Computed values

1. Li₂CuMo₂O₈ in #2: r2SCAN meta-GGA net magnetic moment μ 0.1 μB/atom
2. TaVTe₅Se₃ in #1: TPSS net magnetic moment μ 0.1 μB/atom
3. Li2MnO2 in P-3m1: PBEsol+U net magnetic moment μ 1.0 μB/atom
4. CrNbS₂Se₂ in #10, atomically thin sheet, 2 layers: DFT (PBE) net magnetic moment μ 0.4 μB/atom
5. L10 NiPt(101) slab in #123, 17.4 Å film: PW91 net magnetic moment μ 0.5 μB/atom
6. BaCr2As2 in I4/mmm: r2SCAN meta-GGA (remark: not the ground state) net magnetic moment μ 1.1 μB/atom
7. MoFe₂B₄ in #71: BLYP net magnetic moment μ 0.2 μB/atom
8. CeFeSi(100) slab in #129, 6.1 Å film: DFT (PBE) net magnetic moment μ 0.0 μB/atom